Within rev-vdW-DF2, an ordered monolayer of the aminosilane C14H16F17NSi (O-H* + R-SiMe2(NMe2) → O-SiMe2R* + HNMe2, R = 1H,1H,2H,2H-perfluorodecyl) on 4H-SiC(0001), with one OH on each top Si atom (2.44 molecules per nm², 1 per cell) (remark: this kind of calculation missed its lab check; on the hexagonally stacked one of this polytype's two terraces; such changes were mostly too negative; the uncoated slab has two close forms, which differ in work function) is found to have a ΔWF upon coating (vacuum-level offset, band bending not included) of 0.46 eV. perovskite BaZrO3 with 1 Mg substituting for Zr and 1 O vacancy per 8 formula units (most stable configuration found, fully relaxed cell, monoclinic Cm, pseudocubic a ≤ b ≤ c, monodomain, constant strain, T = 0 K) was studied in LDA (remark: the same calculation in r2SCAN+rVV10 missed its lab check; functionals disagree on whether it's polar; the cell is polar, so this may be a frozen ferroelectric's response), where its mean static dielectric constant ε_0 equals 40.2, its zero-frequency relative permittivity along a equals 37.2, its static permittivity ε_b equals 37.2 and its static dielectric constant along c equals 46.0.